First-principles data

benitoite-type BaSi4O9
functional: r²SCAN
volumetric mass density: 3.80 g/cm³
formation energy with respect to competing phases: 9 meV per atom
atomization energy per atom: 6.41 eV atom⁻¹

Ga3LiAs2Te2 (P-4m2)
functional: r²SCAN+rVV10
volumetric mass density: 5.04 g/cm³
formation energy with respect to competing phases: 25 meV per atom
atomization energy per atom: 3.28 eV atom⁻¹

Al2CaO4 (Cmcm)
functional: r²SCAN
volumetric mass density: 3.95 g/cm³
formation energy with respect to competing phases: 91 meV per atom
atomization energy per atom: 6.18 eV atom⁻¹
experimental value: Al2CaO4 (phase not stated): density = 2.981 g/cm³ (298 K, monoclinic)

VMo4Si3 (I4/mcm)
functional: r²SCAN
volumetric mass density: 7.76 g/cm³
formation energy with respect to competing phases: -25 meV per atom
atomization energy per atom: 5.62 eV atom⁻¹
D(E_F): 0.54 per eV per atom

Au4K3 (Immm)
functional: r²SCAN
volumetric mass density: 7.01 g/cm³
formation energy with respect to competing phases: 55 meV per atom
atomization energy per atom: 2.61 eV atom⁻¹
D(E_F): 0.17 per eV per atom

Sc3SiTe2 (P-3m1)
functional: r²SCAN
volumetric mass density: 4.82 g/cm³
formation energy with respect to competing phases: 42 meV per atom
atomization energy per atom: 4.71 eV atom⁻¹
D(E_F): 0.40 per eV per atom

K2Mn3I8 (R-3m)
functional: r²SCAN+U+rVV10
volumetric mass density: 4.14 g/cm³
formation energy with respect to competing phases: 38 meV per atom

Zr2S (P63/mmc)
functional: r²SCAN
volumetric mass density: 5.81 g/cm³
formation energy with respect to competing phases: 21 meV per atom
atomization energy per atom: 6.01 eV atom⁻¹
D(E_F): 0.36 per eV per atom